{"compound": "Au3Ag2", "space_group": "C2/m, #12", "method": "EAM (force field)", "bulk elastic modulus [GPa]": 142}
{"compound": "InSbSe2", "space_group": "R-3m, #166", "method": "PET-OMat-S (machine-learned potential)", "bulk elastic modulus [GPa]": 44}